DFT results

wurtzite InP [P63mc], +2% uniaxial strain along [0001] by r2SCAN+D4 (remark: doubtful) => mean high-frequency relative permittivity 9.428 [experiment: unstrained InP (cubic, F-43m): electronic permittivity 9.9]